Simulation summary

compound; symmetry; case; functional; remark; formation enthalpy [eV]
Ti₃WSi₈; C222; V_Si[0] (next to 9 Si, 4 Ti and 1 W), 24-atom supercell, referenced to the pure elements; PET-OMat-S (machine-learned potential); -; 1.96
Sc₆ZrS₈; Fm3̄m; Nᵢ[0], 30-atom supercell, referenced to the pure elements; HSE06; doubtful: it includes the strain energy of another functional's geometry; 1.43